Calculated properties

r2SCAN+rVV10 predicts that ReNbSeTe3 (P3m1) has a heat of formation of -0.3 eV per atom.

DFT-PBEsol predicts that Al2NiZn2Zr3Mg (Amm2) has a mean density of states in a window of roughly ±0.2 eV centred on EF of 0.352 states/eV per atom, a polycrystalline shear modulus in the Voigt-Reuss-Hill approximation of 72.59 GPa, a Hill-averaged Young's modulus of 180.4 GPa, a Poisson's ratio νH in the Hill approximation of 0.243, a polycrystalline longitudinal sound velocity of 6.018 km s⁻¹ and a transverse elastic wave velocity in the polycrystal of 3.508 km s⁻¹.

r2SCAN+rVV10 gives 2H-molybdenum(IV) telluride (P63/mmc) (under uniaxial strain of -0.5% in the [1-100] direction) a strain energy per atom of 0.245 meV/atom and a longitudinal stress in uniaxial tension (+) or compression (−) of -0.607 GPa.

PET-OMat-S (machine-learned potential) gives B6P2AsSb3 (P3m1) a bulk modulus K of 117 GPa.

DFT-HSE06 gives NbVBr6 (I4/mmm) a heat of formation of -1.1 eV per atom.

GAM predicts that SnSiO4 (I-4) (+3% biaxial strain in the (001) plane) has a strain energy per atom of 2.274 meV/atom and an average in-plane stress (tensile positive) of 0.906 GPa.

DFT (LDA) gives BiIn3Ba (Fmm2) a mean density of states in a window of roughly ±0.4 eV centred on EF of 0.462 states/eV per atom.

DFT-r2SCAN predicts that K2YTlI6 (R3) has an ε(0) of 8.

rSCAN gives V2TaSiC4 (P3m1) a mean density of states in a window of roughly ±0.2 eV centred on EF of 0.586 states/eV per atom.

DFT-r2SCAN gives TiZr2HfN4 (Pmm2) a mean density of states in a window of roughly ±0.2 eV centred on EF of 0.359 states/eV per atom.

DFT-HSE06 gives Mg3CdO4 (P3m1) a computed direct gap Eg,dir of 2.608 eV.

DFT-PBEsol predicts that NiAs-type CuSn (ε_biax = -2.4% in the (10-10) plane) (remark: without LO-TO splitting) has a top zone-centre optical mode of 267 cm^-1.

DFT-PBEsol gives Zr6MoW3 (Amm2) (remark: without LO-TO splitting) a top zone-centre optical mode of 212 cm^-1.

AM05 predicts that Rb4SeTe (R-3m) has a ⟨ε∞⟩ of 3.374, a n_avg (long-wavelength limit, mean over directions) of 1.837 and a refractive index difference ne − no of 0.001.

SCAN predicts that NiTiCaAs2 (I-4m2) (remark: doubtful: it includes the strain energy of another functional's geometry) has a heat of formation of -0.9 eV per atom.

HSE06+D3(BJ) predicts that GeBiTe2Se (C2) has a computed band gap of 0.4 eV.